First-principles data

At the DFT-LDA level, Cs2KAt3 (P-3m1, trigonal) shows a calculated energy gap of 3.01 eV.

According to M06-SX, ordered Mg0.25Hg0.75Se (Pm-3m, cubic) has a calculated energy gap of 0.00 eV.

According to r2SCAN meta-GGA, Ga5P3AsSb (R3m) has a cell length a of 3.980 Å, a lattice parameter c of 48.88 Å, a ρ_calc of 4.742 g/cm^3 and a mean nearest-neighbour distance of 2.400 Å.

At the AK13 level, LiTaO2 (P63/mmc, hexagonal) shows a direction-averaged optical dielectric constant of 7.327 and a static refractive index n(0) averaged over directions of 2.707.

At the DFT-LDA level, LiCrSe2 (R3m, rhombohedral) shows a highest spin moment of any atom of 2.780 Bohr magnetons.

According to DFT-LDA, InAl3P3Sb (R3m, rhombohedral) has a min. optical phonon freq. at Γ (imag. as negative) of 46.85 cm^-1.

At the vdW-DF-cx level, VCoSi (P63mc, hexagonal) (remark: doubtful: it includes the strain energy of another functional's geometry) shows a formation enthalpy of -0.55 eV/atom.

According to DFT (PBEsol), TbY2Si6 (R-3m, rhombohedral) (remark: not the ground state) has a D(E) averaged from about 0.2 eV below to about 0.2 eV above EF of 1.098 states/eV per atom, a spin polarization near the Fermi level of -46.85 % and a highest spin moment of any atom of 5.798 Bohr magnetons.

According to rSCAN, Zr2OS (P63/mmc, hexagonal) (remark: doubtful: it includes the strain energy of another functional's geometry) has a formation enthalpy of -2.11 eV/atom.

At the r2SCAN meta-GGA level, NaAgGa2S4 (I-4, tetragonal) shows a conduction-band effective mass of 0.23 m_0.

According to DFT-LDA, CrMoPt4 (P4/mmm, tetragonal) has a calculated energy gap of 0.00 eV.

At the DFT (PBEsol) level, TiSnS2Se2 (Imm2) shows a min. optical phonon freq. at Γ (imag. as negative) of 39.80 cm^-1.

At the MS2 level, PdNiSb (F-43m) shows a D(E) averaged from about 0.2 eV below to about 0.2 eV above EF of 0.615 states/eV per atom and a mean Fermi velocity ⟨vF⟩ of 7.048 10⁵ m/s.

At the GFN1-xTB (tight binding) level, Ga4Al2P5Sb (P3m1) shows a bulk elastic modulus of 70 GPa.

According to AM05, Y2La2O (P4/mmm, tetragonal) (lattice parameters set to Y2Sc2O values) has a calculated energy gap of 0.00 eV.

At the r²SCAN+D3(BJ) level, KBrF2 (P63/mmc) (remark: without LO-TO splitting) shows a highest-frequency Γ mode without LO–TO splitting of 513 cm^-1.

At the DFT-LDA level, MgYCu2 (Fm-3m, cubic) shows a volume per atom of 16.9 Å^3/atom.

According to DFT (PBEsol), Tl2TiBr6 (C2/m, monoclinic) (remark: without LO-TO splitting) has a highest-frequency Γ mode without LO–TO splitting of 249 cm^-1.

According to HSE06 hybrid DFT, WRuIr2 (I4/mmm, tetragonal) (remark: doubtful: it includes the strain energy of another functional's geometry) has a formation enthalpy of -0.29 eV/atom.

According to r2SCAN meta-GGA, CoNiCu4 (P2/m, monoclinic) has a volume per atom of 11.2 Å^3/atom.

At the HSE06 hybrid DFT level, Ti2BTe (R-3m) (on the lattice of Hf2BTe) (remark: without LO-TO splitting) shows a highest-frequency Γ mode without LO–TO splitting of 462 cm^-1.

At the r2SCAN meta-GGA level, MoPd3 (Pmmn, orthorhombic) shows a volume per atom of 14.8 Å^3/atom.

At the r2SCAN meta-GGA level, ordered InP0.25Sb0.75 (R3m, rhombohedral) (-1.5% biaxial strain parallel to (0001)) shows a volume per atom of 32.1 Å^3/atom.

According to HSE06 hybrid DFT, CuNiGaAl (P4mm, tetragonal) has a volume per atom of 12.6 Å^3/atom.

According to r²SCAN+D3(BJ), CaCd2Al2Se6 (P1, triclinic) (lattice parameters set to CaMg2Al2Se6 values) has a direction-averaged optical dielectric constant of 5.235 and a static refractive index n(0) averaged over directions of 2.288.

According to r2SCAN meta-GGA, Cd4ZnSe2Te3 (R3m, rhombohedral) has a formation enthalpy of -0.60 eV/atom.

At the vdW-DF2 level, AuInPd2 (P4/mmm, tetragonal) shows a volume per atom of 19.3 Å^3/atom.

According to r2SCAN meta-GGA, InGa5P5Sb (P3m1, trigonal) (+2.4% biaxial strain parallel to (0001)) has a cell length a of 4.069 Å, a lattice parameter c of 19.57 Å, a ρ_calc of 4.381 g/cm^3, a mean nearest-neighbour distance of 2.416 Å, a shortest In nearest-neighbour distance of 2.523 Å and a longest In bond length in the first coordination shell of 2.565 Å.

At the r2SCAN meta-GGA level, CaPtP (P63/mmc) shows a ρ_calc of 7.362 g/cm^3, a mean nearest-neighbour distance of 2.603 Å, a cell length a of 4.029 Å, a lattice parameter c of 8.542 Å and an average Pt-site bond length (3 nearest neighbors) of 2.326 Å.

At the HSE03 level, KNa2TlBr3Cl (Pm, monoclinic) shows a longitudinal sound velocity vl (polycrystalline) of 2.816 km/s, a polycrystalline transverse sound velocity of 1.544 km/s and a θD from the mean sound velocity of 163.1 K.

According to DFT (PBEsol), V3Ag (Cmmm, orthorhombic) (lattice parameters set to Mo3Ag values) has a D(E) averaged from about 0.2 eV below to about 0.2 eV above EF of 1.226 states/eV per atom and a mean Fermi velocity ⟨vF⟩ of 2.461 10⁵ m/s.

At the MACE-MPA-0 (machine-learned potential) level, HfZrSn2S8 (I-4m2, tetragonal) (remark: doubtful: the cell is unstable against strain in DFT) shows a G_VRH of 23.89 GPa, an aggregate Young's modulus Y (VRH) of 64.83 GPa, a C11 of 113.4 GPa, a C12 of 27.29 GPa, a C13 of 63.38 GPa and a C33 of 194.7 GPa.